DFT results

Within PW6B95-D3(BJ)//ωB97X-D3(BJ), the complex of Nb(CH3O)5 with atomic oxygen that precedes the gas-phase abstraction yielding Nb(CH3O)4(HCHO) and OH (triplet spin state) (remark: not checked against measurements) is found to have a relative enthalpy ΔH at 298 K (isolated reactants taken as zero) of -73.3 kJ mol⁻¹.
Within PW6B95-D3(BJ)//ωB97X-D3(BJ), the reactant complex of the gas-phase protolysis AlF3 + PH3 → Al(PH2)F2 + HF (singlet) (remark: not checked against measurements) is found to have a relative enthalpy ΔH at 298 K (isolated reactants taken as zero) of -84.0 kJ mol⁻¹.
the initial complex formed between Ta(CH3)2Cl3 and HCl in the gas phase before protolytic cleavage to Ta(CH3)Cl4 and CH4 (singlet spin state) was studied in PW6B95-D3(BJ)//ωB97X-D3(BJ) (remark: not checked against measurements), where its relative enthalpy ΔH at 298 K (isolated reactants taken as zero) equals -11.7 kJ mol⁻¹.
Within PW6B95-D3(BJ)//ωB97X-D3(BJ), the reactant-side complex (gas-phase oxidative addition, Pt(CH3)2(CO) + SiH2Cl2 → Pt(SiH2Cl)(CH3)2Cl(CO)) (singlet spin state) (remark: not checked against measurements) is found to have a relative enthalpy ΔH at 298 K (isolated reactants taken as zero) of -80.3 kJ mol⁻¹.
Within r²SCAN-D4//ωB97X-D3(BJ), the reactant-complex minimum on the gas-phase potential energy surface for the silylation InF3 + SiHCl3 → In(SiCl3)F2 + HF (singlet spin state) (remark: not checked against measurements) is found to have a relative enthalpy ΔH at 298 K (isolated reactants taken as zero) of -49.3 kJ mol⁻¹.
the initial complex formed between WO(OH)3Cl and H2O in the gas phase before protolytic cleavage to WO(OH)4 and HCl (singlet spin state) was studied in r²SCAN-D4//ωB97X-D3(BJ) (remark: not checked against measurements), where its relative enthalpy ΔH at 298 K (isolated reactants taken as zero) equals -53.6 kJ mol⁻¹.
the pre-reaction complex of the gas-phase insertion SiH3N(CH3)2 + GeH2 → CH3N(CH3)SiH2GeH3 (singlet spin state) was studied in ωB97M-V//ωB97X-D3(BJ) (remark: not checked against measurements), where its relative enthalpy ΔH at 298 K (isolated reactants taken as zero) equals -103.4 kJ mol⁻¹.
Within PW6B95-D3(BJ)//ωB97X-D3(BJ), the reactant complex of the gas-phase protolysis TaHCp2Cl2 + HCl → TaCp2Cl3 + H2 (singlet) (remark: not checked against measurements) is found to have a relative enthalpy ΔH at 298 K (isolated reactants taken as zero) of -35.7 kJ mol⁻¹.
Within ωB97M-V//ωB97X-D3(BJ), the complex of CoH(PF3)4 with atomic chlorine that precedes the gas-phase abstraction yielding Co(PF3)4 and HCl (S = 1/2) (remark: not checked against measurements) is found to have a relative enthalpy ΔH at 298 K (isolated reactants taken as zero) of -164.6 kJ mol⁻¹.
the reactant complex of the gas-phase ligand exchange TaF5 + Ga(CH3)3 → Ta(CH3)F4 + Ga(CH3)2F (singlet) was studied in ωB97M-V//ωB97X-D3(BJ) (remark: not checked against measurements), where its relative enthalpy ΔH at 298 K (isolated reactants taken as zero) equals -28.2 kJ mol⁻¹.
Within PW6B95-D3(BJ)//ωB97X-D3(BJ), the reactant complex of the gas-phase protolysis Ta((CH3)3CN)(N(CH3)2)3 + N2H4 → Ta((CH3)3CN)(N(CH3)2)2(NH2NH) + HN(CH3)2 (singlet spin state) (remark: not checked against measurements) is found to have a relative enthalpy ΔH at 298 K (isolated reactants taken as zero) of -39.5 kJ mol⁻¹.
an intermediate in the homogeneous gas-phase conversion of Pt(CH2CHCH2)2 and HI into Pt(CH2CHCH2)I and CH3CHCH2 via protolysis (on the singlet surface, with no reacting bonds present except the existing Pt–C and the new Pt–I) was studied in ωB97M-V//ωB97X-D3(BJ) (remark: not checked against measurements), where its relative enthalpy ΔH at 298 K (isolated reactants taken as zero) equals -24.2 kJ mol⁻¹.